PBEsol run on Ni-Al compound Ni₂Al₃ (P-3m1, #164), vacancy–ruthenium defect pair (V_Al–Ruᵢ), vacancy on the 1a Al site, in a hole beside the vacant site (remark: not checked against measurements) finished: formation energy relative to that of Ru on Al's site, at the 1a Al site = -0.90 eV, E_f − E_f,min for Ru sites, Ni-rich limit bounded by zero native defect formation energy = 2.42 eV, E_f − E_f,min for Ru sites, Al-rich limit bounded by zero native defect formation energy = 3.18 eV, formation energy relative to the most stable Ru site, at the midpoint of the chemical potential range = 2.72 eV